Computed values

At the WC level, CsCl-type TiZn (remark: doubtful: it includes the strain energy of another functional's geometry) shows a formation energy of -0.21 eV/atom.
At the DFT-PBE level, a nanosheet of Mo3SeS2Te3 (remark: doubtful: it includes the strain energy of another functional's geometry) shows a formation energy of -0.51 eV/atom.
According to AM05, MgCd4HgSeS5 [Cm] has a formation energy of -0.67 eV/atom.
At the DFT-PBE level, hexagonal ordered Ta0.5Nb0.5C [P-6m2, #187] shows a formation energy of -0.23 eV/atom.